DFT results

r2SCAN+rVV10 run on methylated amorphous SiO2 (a model of SiOCH), with 2.8 Si-CH3 and 1.4 OH per nm², carrying the product of O-H* + MoOCl4 → O-MoOCl3* + HCl, reaction MoOCl3* + H2 → MoHOCl2* + HCl, 1.45 nm² cell (remark: one patch of a glass that a learned potential made; the reference surface relaxed to a lower form; the slab may have a lower form) finished: Bader partial charge on the reacting Mo atom in the transition-state structure = 2.51 e, Bader partial charge on the reacting Cl atom in the transition-state structure = -0.57 e
r2SCAN+rVV10 run on bare Mo(110), reaction Mo(C6H6)2 → C12H11Mo* + H* (by C-H scission) at a full inhibitor layer of butanethiol (bound by BuSH → C4H9S* + ½ H2; 5.9 per nm²), less one molecule per cell,, 1.54 nm² cell (remark: a spectator ligand has slipped on or left its metal) finished: Bader partial charge on the reacting Mo atom in the transition-state structure = 0.21 e, Bader partial charge on the reacting C atom in the transition-state structure = -0.44 e, Bader partial charge on the reacting H atom in the transition-state structure = -0.10 e